{"formula": "NaZnVO4", "sg": "Cmcm, No. 63", "xc": "r²SCAN", "maximum local spin moment [μB]": 0.000}
{"formula": "Li2NiVF7", "sg": "Imma", "xc": "PBE+U", "maximum local spin moment [μB]": 1.890}